DFT results

At the DFT-r2SCAN level, Mn replacing Cu at the metastable configuration of the θ-CuAl₂ Σ5 (310)[001] symmetric tilt GB (replacing copper 2.7 Å from the grain-boundary plane, one solute atom for every 0.91 nm²) (remark: not checked against measurements) shows a segregation energy from a substitutional site in bulk CuAl2 (negative if bound) of -0.17 eV.